Ba3SrBi2 (Immm), +1.5% biaxial strain in the (010) plane, other dimensions held | PBE | electronic density of states near the Fermi level (within about 0.2 eV): 0.452 states/eV per atom | elastic strain energy: 3.270 meV/atom | average in-plane stress (tensile positive): 0.787 GPa
CuGa2GeN4 (P-6m2), on the lattice of CuGa2SiN4 | PBE | electronic density of states near the Fermi level (within about 0.2 eV): 0.136 states/eV per atom
NbTa2HfC4 (Cm), biaxially strained by -2.25% in the (001) plane, cell otherwise fixed | LDA | electronic density of states near the Fermi level (within about 0.2 eV): 0.301 states/eV per atom | elastic strain energy: 30.83 meV/atom | average in-plane stress (tensile positive): -21.18 GPa
Cu3Au-type Zn3Ti | PBE | electronic density of states near the Fermi level (within about 0.2 eV): 0.803 states/eV per atom | ⟨v_F⟩: 3.567 10⁵ m/s